DFT results

compound	case	method	remark	transition-state destabilisation relative to the clean surface, both energies referenced to the gas (positive = less stable) [eV]
reaction Ru(C2H5)Cp(CO)2* → Ru(CH3CH)Cp(CO)2* + H* on Ru(10-15) precovered with 11.8 H per nm²	slab cell with a surface area of 1.69 nm²	RPBE//rev-vdW-DF2	it binds differently on the clean surface; the top lies below the separated reactants or products	1.06
the reaction CH3OH* → CH3O* + H* on Ir(111) precovered with 3.1 acac per nm²	1.61 nm² cell, acac: acetylacetonate	r2SCAN+rVV10//rev-vdW-DF2	the same calculation in rev-vdW-DF2 missed its lab check on clean surfaces' barriers; the layer has a lower arrangement that the search missed; the layer rearranges into a higher form than its reference, and a lower one may exist; the search may have missed a lower arrangement of the layer; it binds differently on the clean surface; the clean surface's cell may differ in width	0.45